CuInSn in P4₂/mmc, tetragonal
functional: r²SCAN
mean atomic volume: 21.4 Å3/atom